We ran HISS on the (Ga(Zn) + Zn(Ga)) complex in IGZO (P2/m, no. 10) (ordered cation arrangement, net magnetization 1 μB (q = +1), 0 μB (q = 0), local-minimum rather than ground-state structure for q = 0) (remark: such values missed their lab check) and found that its energy released on relaxing charge state +1 from the equilibrium geometry of charge state 0 to its own is 1.01 eV, its Huang–Rhys factor on the q = +1 potential energy surface, starting from the q = 0 structure is 31, its effective vibrational quantum ħΩ at charge +1 along the generalized coordinate Q between charge states +1 and 0 is 28 meV, its energy released on relaxing charge state 0 from the equilibrium geometry of charge state +1 to its own is 1.32 eV, its Huang–Rhys factor on the q = 0 potential energy surface, starting from the q = +1 structure is 37 and its effective vibrational quantum ħΩ at charge 0 along the generalized coordinate Q between charge states +1 and 0 is 32 meV.